Q: What does HSE06 give for CdO (F-43m)?
A: The theoretical VBM–CBM gap is 0.99 eV.
As measured, CdO (Fm-3m) has an optical gap of 2.1 eV (mostly optical data, may exceed electronic gap).

Q: What does AM05 give for ordered Hf0.5Ti0.5Si2 (010) (Amm2, #38) (7.2 Å thin film) (remark: doubtful: it includes the strain energy of another functional's geometry)?
A: The specific surface energy is 2.24 J/m².